Crystal; Space group; Case; Theory; Remark; Result; measured
TiVO4; Imm2; -; WC; -; "average DOS within approximately ±0.2 eV of the Fermi level 0.455 states/eV per atom; spin polarisation in the vicinity of the Fermi level 95.24 %; largest local spin magnetic moment μ_spin 0.949 Bohr magnetons"; -
Zn₃NbLi₄O₈; R3̄m, #166; -; SevenNet-l3i5 (machine-learned potential); -; mean atomic volume 9.9 Å3/atom; -
cubic lanthanum aluminate; Pm3̄m, #221; -; DFT-LDA; -; "unit-cell parameter a 3.747 Å; crystal density 6.752 g/cm³; average nearest-neighbour interatomic distance 2.029 Å; shortest La–neighbor distance in the first coordination shell 2.649 Å; d_max from La to its first coordination shell 2.649 Å"; "a = 3.79 Å (perovskite, cubic perovskite cell); LaAlO3 (rhombohedral perovskite, R-3c): density = 6.51 g/cm³"
AlIn₄P₃Sb₂; Cm, #8; -; DFT (PBEsol); -; formation energy from the elements -0.16 eV atom⁻¹; -
AlGaSc₂S₆; Cm, #8; -; r2SCAN meta-GGA; -; mean first-shell distance at the S site 2.439 Å; -
bismuth telluroiodide; -; 2D slab, in-plane strain: +1%, biaxial; r2SCAN meta-GGA; -; softest optical mode frequency at q = 0 (negative if unstable) 58.76 cm⁻¹; -
pyrite iron disulfide; Pa3̄, #205; -; DFT (PBE); -; "Poisson's ratio (Hill) 0.163; polycrystalline longitudinal sound velocity 8.194 km/s; transverse elastic wave velocity in the polycrystal 5.199 km/s; Debye temperature from elastic wave velocities 721.2 K"; Poisson's ratio = 0.137 (pyrite), longitudinal speed of sound = 7.9 km/s (pyrite, mean value for mineral), transverse speed of sound = 5.45 km/s (pyrite), Debye temperature = 630 K (calorimetric, Debye fit near T/theta = 0.3)
Ru₂CaSrO₆; I4̄2m, #121; ε_biax = -1.6% in the (001) plane; r2SCAN meta-GGA; -; "unit-cell parameter a 5.366 Å; c-axis lattice parameter 8.059 Å; crystal density 6.094 g/cm³; average nearest-neighbour interatomic distance 2.071 Å; shortest O–neighbor distance in the first coordination shell 1.958 Å; d_max from O to its first coordination shell 2.015 Å"; -
TiMoC₂; P6̄m2, #187; -; DFT (PBEsol); -; "average DOS within approximately ±0.2 eV of the Fermi level 0.397 states/eV per atom; mean carrier speed at the Fermi energy 5.739 10⁵ m/s"; -
zinc-blende SiGe; F4̄3m, #216; -; DFT-LDA; -; theoretical minimum direct band gap 1.680 eV; -
Si₃CGe₂; Cm, #8; -; DFT (PBEsol); -; average DOS within approximately ±0.4 eV of the Fermi level 0.152 states/eV per atom; -
hexagonal boron nitride; -; -; rev-vdW-DF2; -; softest optical mode frequency at q = 0 (negative if unstable) 36.17 cm⁻¹; -
FeCu₆GeS₈; F4̄3m, #216; P = 5 GPa; DFT-LDA; -; theoretical band gap Eg 0.00 eV; -
CdS; -; sheet; DFT (PBEsol); -; electron affinity χ 4.47 eV; -
CdAg₂; I4/mmm, #139; ε_biax = -0.75% in the (001) plane; PET-OMAD-S (machine-learned potential); -; "strain energy 0.175 meV per atom; average in-plane normal stress (+ tensile, − compressive) -0.198 GPa"; -
Ge₂Sn₂S₃Se; Pm, #6; -; DFT (PBEsol); doubtful: the gap is so narrow that the bands may be crossed or inverted; theoretical minimum direct band gap 0.082 eV; -
CrBaO₃; Pm3̄m, #221; in the BaMoO₃ lattice; DFT (PBEsol); -; "elastic constant C44 108.8 GPa; largest local spin magnetic moment μ_spin 1.952 Bohr magnetons; Poisson's ratio (Hill) 0.292"; -
TiSiC2; P3m1; +3% biaxial strain in the (0001) plane; DFT (PBEsol); -; strain component in the direction normal to (0001) -1.984 %; -
Sn₃CuO₄; P4mm, #99; +1.6% equibiaxial strain in (001), other strain components zero; DFT-LDA; -; theoretical band gap Eg 0.00 eV; -
NiPd; R3̄m, #166; +2% equibiaxial strain in (0001), other strain components zero; DFT-LDA; -; magnetization M 0.51 μB per atom; -
Mo₄S₄SeTe₃; Pm, #6; ε_biax = -0.5% in the (001) plane; r2SCAN+D3(BJ); -; theoretical band gap Eg 0.90 eV; -
VTiWNbO₈; Cm, #8; -; DFT (PBE); doubtful: it includes the strain energy of another functional's geometry; formation energy from the elements -2.41 eV atom⁻¹; -
PtHfS₄; P2/m, #10; -; GLLB-SC; -; directional harmonic mean hole mass ⟨1/mh*⟩⁻¹ 0.579 mₑ; -
Heusler LiAg2In; Fm-3m; -; DFT (PBE); -; "elastic constant C44 37.41 GPa; Poisson's ratio (Hill) 0.367"; -
Ni₂PtFe; Pmm2, #25; ε_biax = -1.5% in the (001) plane; SevenNet-0 (machine-learned potential); -; mean atomic volume 12.3 Å3/atom; -
TiNbSe₃Te; P3m1, #156; +1.5% equibiaxial strain in (0001), other strain components zero; rev-vdW-DF2; -; "average DOS within approximately ±0.2 eV of the Fermi level 0.950 states/eV per atom; strain energy 4.714 meV per atom; average in-plane normal stress (+ tensile, − compressive) 2.279 GPa"; -
Cs2SnGeBr3Cl3; Pmmm; +1.5% biaxial strain in the (001) plane; PET-OMAD-S+D3(BJ) (machine-learned potential); -; mean atomic volume 32.6 Å3/atom; -
magnesium aluminate spinel; Fd3̄m, #227; -; r2SCAN+D3(BJ); -; theoretical minimum direct band gap 6.334 eV; -
Si2GeO6; C222; -; DFT (PBEsol); doubtful; directional harmonic mean hole mass ⟨1/mh*⟩⁻¹ 2.635 mₑ; -
Hf3Ni2Si3; Cmcm; +2% biaxial strain in the (001) plane; r2SCAN meta-GGA; -; "average DOS within approximately ±0.4 eV of the Fermi level 0.431 states/eV per atom; strain energy 12.88 meV per atom; average in-plane normal stress (+ tensile, − compressive) 6.612 GPa"; -
titanium disulfide; P3̄m1, #164; -; PBE+D3(BJ); -; softest optical mode frequency at q = 0 (negative if unstable) 169.5 cm⁻¹; -
vanadyl molybdate; I4mm, #107; -; DFT (PBE); -; average DOS within approximately ±0.2 eV of the Fermi level 0.305 states/eV per atom; -